PBEsol predicts that diffusion of the pair of substitutional Mo and a vacancy on Al sites in bulk Al3Sc (remark: the same calculation in r2SCAN missed its lab check) has a migration barrier of 1.96 eV.

PBEsol gives diffusion of the interstitial F along the coincidence interface of RuAl(110) with Ti-terminated TiN(111) (13:21 coincidence cell, rotation angle 11.3°, TiN strained by 1.7% and -1.2%) (remark: the same calculation in r2SCAN missed its lab check; an idealized interface) a migration barrier (along [001]) of 1.51 eV, a migration barrier (along [1-10]) of 1.86 eV, a migration barrier in the easiest direction minus the bulk's of 1.40 eV and a migration barrier in the easiest direction minus the bulk's, plus the segregation energy of -1.75 eV.

PBEsol predicts that diffusion of the O self-interstitial along the (111) twin boundary in monoclinic HfO2 (charge -2) (remark: the same calculation in r2SCAN missed its lab check; no finite-size charge correction; the two grains differ in potential) has a migration barrier (along [1-10]) of 1.69 eV, a migration barrier (in the plane, perpendicular to [1-10]) of 1.79 eV and a migration barrier in the easiest direction minus the bulk's of 1.47 eV.

r2SCAN gives diffusion of the pair of substitutional Cr and a vacancy on Al sites in bulk CsCl-type IrAl (remark: not checked against measurements) a migration barrier of 3.56 eV.